1. SrTa2S6 (space group C2/m): r²SCAN+rVV10 shifted to the HSE06 gap calculated blueshift of the absorption onset from the bandgap 0.22 eV, direct absorption onset at α = 10 μm⁻¹ 2.48 eV, direct optical absorption coefficient α at λ = 589 nm 0.00 per μm, ideal PCE at 0.5 μm absorber thickness (direct transitions only) 16.3 %
2. C9H11NO4S (space group P21): r²SCAN+rVV10 formation enthalpy -0.33 eV/atom
3. Y3Rh8Sn (space group R3m): DFT (r2SCAN) yttrium 4d occupation number per atom 2.1, Y 4d-band center vs. EF (occupied states) -2.47 eV, rhodium 4d occupation number per atom 8.3, Rh 4d-band center vs. EF (occupied states) -2.46 eV, tin 5s occupation number per atom 1.4, Sn 5s-band center vs. EF (occupied states) -7.59 eV
4. KP2Po (space group P21/m): r²SCAN+rVV10 potassium 3p occupation number per atom 6.0, occupied K 3p band centre relative to the VBM -13.95 eV, phosphorus 3p occupation number per atom 3.4, occupied P 3p band centre relative to the VBM -4.09 eV, polonium 6p occupation number per atom 4.5, occupied Po 6p band centre relative to the VBM -1.37 eV
5. ScVRh2Sb2 (space group Pmn21): DFT (r2SCAN) energy above hull (E_hull) 0.0 meV atom⁻¹, cohesive energy 4.93 eV/atom, ρ 7.82 g/cm3, formation enthalpy with spin-orbit coupling -0.816 eV/atom
6. Cs4Rb2ZnFeO5 (space group Cm): r²SCAN+U shifted to the HSE06 gap refractive index extrapolated to infinite wavelength 1.86, electronic dielectric constant 3.44, n at 589 nm 1.93, optical birefringence (λ → ∞) 0.017, birefringence at a wavelength of 589 nm 0.026, direct absorption onset at α = 1 μm⁻¹ 2.67 eV
7. CuGa12Al6 (space group R-3): DFT (r2SCAN) aluminum 3p occupation number per atom 2.0, Al 3p-band center vs. EF (occupied states) -4.34 eV
8. SrCu6Ga4 (space group P-6m2): DFT (r2SCAN) NN Cu–Ga separation 2.47 Å, NN Sr–Ga separation 3.15 Å
9. Y5PtSb2 (space group Pnma): r²SCAN+rVV10 total spin magnetization with SOC 1.13 μB per formula unit
10. KNb4O5F (space group P4/mmm): DFT (r2SCAN) CIELAB lightness 72, color coordinate a* -11, CIELAB b* 20, CIELAB chroma C* 23
11. ZnS (space group P3m1): DFT (r2SCAN) G-modulus 35.6 GPa, E 92.8 GPa, Poisson's coefficient ν 0.30, ρ 4.13 g/cm3, bulk modulus (K) 78.4 GPa, elastic anisotropy (universal index) 0.17 [expt.: ZnS (phase not stated): Young's modulus = 74.5 GPa, Poisson's ratio = 0.29 (FLIR grade), density = 4.09 g/cm³ (298 K, CVD); ZnS (sphalerite, F-43m): shear modulus = 32.3 GPa (isotropic polycrystalline average), bulk modulus = 75.2 GPa (adiabatic)]
12. CaPdPb (space group Pnma): DFT (r2SCAN) mean atoms-in-molecules (AIM) charge on Ca 1.40 e, mean atoms-in-molecules (AIM) charge on Pd -1.03 e, mean atoms-in-molecules (AIM) charge on Pb -0.37 e
13. LiTl3Mn2Br9 (space group P-3m1): r²SCAN+U+rVV10 thallium 6s occupation number per atom 2.0, Tl 6s-band center vs. EF (occupied states) -3.84 eV, thallium 6p occupation number per atom 0.7, manganese 3d occupation number per atom 5.2, Mn 3d-band center vs. EF (occupied states) -3.92 eV, bromine 4p occupation number per atom 5.5
14. Ir2CuZn3 (space group Cmmm): DFT (r2SCAN) iridium 5d occupation number per atom 8.5, Ir 5d-band center vs. EF (occupied states) -2.64 eV, copper 3d occupation number per atom 9.8, Cu 3d-band center vs. EF (occupied states) -3.25 eV, zinc 3d occupation number per atom 10, Zn 3d-band center vs. EF (occupied states) -7.32 eV
15. La5PtIn2 (space group Pbam): DFT (r2SCAN) mean atoms-in-molecules (AIM) charge on La 1.15 e, mean atoms-in-molecules (AIM) charge on Pt -2.21 e, mean atoms-in-molecules (AIM) charge on In -1.78 e
16. LaPd2PtP (space group P4/nmm): DFT (r2SCAN) platinum 5d occupation number per atom 8.9, Pt 5d-band center vs. EF (occupied states) -3.74 eV, phosphorus 3p occupation number per atom 3.6, P 3p-band center vs. EF (occupied states) -4.52 eV
17. Li2BaCaAs2 (space group P-3m1): DFT (r2SCAN) energy above hull (E_hull) 4 meV atom⁻¹, cohesive energy 3.37 eV/atom, ρ 4.00 g/cm3
18. NbTe2 (space group P63/mmc): r²SCAN+rVV10 Im ε_inter at ħω = 3 eV 9.4, Im ε_inter at ħω = 5 eV 11
19. BaRu3Sn6 (space group Cmcm): DFT (r2SCAN) cell volume per atom 23.9 Å3/atom
20. HfCrAl5 (space group P4/mmm): DFT (r2SCAN) magnetic moment on the hafnium atom -0.06 μ_B, magnetic moment on the chromium atom 2.63 μ_B
21. Li2ZrSnSe4 (space group P2/m): DFT (r2SCAN) plasma energy ħω_p 1.02 eV, RMS Fermi velocity 2.79 ×10⁵ m/s, product of electrical resistivity ρ and carrier mean free path λ 141 ×10⁻¹⁶ Ω m², ωp,min 0.54 eV, largest principal value of ωp 1.20 eV, ρλ product along the best axis 97.2 ×10⁻¹⁶ Ω m²
22. TiNiSi-type HoPdAl: DFT (r2SCAN) principal EFG component Vzz at the Pd site 14.5 ×10²¹ V/m², η of the EFG at Pd 0.37, unsigned quadrupole coupling constant (QCC) of Pd 231 MHz, highest-frequency Pd NQR line 67.7 MHz, principal EFG component Vzz at the Al site -1.20 ×10²¹ V/m², η of the EFG at Al 0.70
23. Ba4PaRu3O12 (space group Cm): DFT (r2SCAN) CBM effective mass 7.90 m0
24. RhBr3 (space group C2/m): r²SCAN+rVV10 rate of change of the band gap with pressure -26.2 meV/GPa, calculated volumetric deformation potential of the energy gap 0.59 eV, calculated direct-gap volume deformation potential aV 1.99 eV, bulk modulus (K) 22.7 GPa
25. CdFeCr4S8 (space group F-43m): DFT (r2SCAN) energy above hull (E_hull) 4 meV atom⁻¹, cohesive energy 4.06 eV/atom, ρ 4.04 g/cm3
26. Mn2Pd4Cu3 (space group C2/m): DFT (r2SCAN) plasma energy ħω_p 3.75 eV, RMS Fermi velocity 5.32 ×10⁵ m/s, product of electrical resistivity ρ and carrier mean free path λ 19.8 ×10⁻¹⁶ Ω m², ωp,min 3.29 eV, largest principal value of ωp 4.38 eV, ρλ product along the best axis 15.1 ×10⁻¹⁶ Ω m²
27. InPuF6 (space group Fm-3m): r²SCAN+U mean atoms-in-molecules (AIM) charge on In 2.24 e, mean atoms-in-molecules (AIM) charge on Pu 2.39 e, mean atoms-in-molecules (AIM) charge on F -0.77 e
28. FrGdO2 (space group P63/mmc): DFT (r2SCAN) B/G ratio 2.08, longitudinal acoustic velocity 3.94 km/s, speed of sound (transverse waves) 2.13 km/s, average speed of sound 2.38 km/s, characteristic Debye temperature Θ 262 K, lower limit of lattice thermal conductivity 0.62 W/m-K
29. C13H10FNO4S (space group Pc): r²SCAN+rVV10 n-type DOS effective mass 4.0 m0, 300 K effective density of conduction-band states NC 2e+20 cm^-3, E_CB2 − E_CB1 0.00 eV, effective mass of a hole (m*h) 4.2 m0, density of states effective mass of holes 9.2 m0, effective valence band density of states (300 K) 7e+20 cm^-3
30. Ni13Ir3 (space group Amm2): DFT (r2SCAN) (remark: metallic, and in good metals electrons carry most of the heat) B/G ratio 2.16, longitudinal acoustic velocity 5.57 km/s, speed of sound (transverse waves) 2.98 km/s, average speed of sound 3.33 km/s, characteristic Debye temperature Θ 441 K, lower limit of lattice thermal conductivity 1.3 W/m-K
31. Mg2In8Bi (space group P4/mmm): DFT (r2SCAN) Im ε_inter at ħω = 3 eV 6.1, Im ε_inter at ħω = 5 eV 1.5
32. CaLaIrO6 (space group P-31c): DFT (r2SCAN) site-averaged Ir spin moment (incl. induced contributions) 1.97 μ_B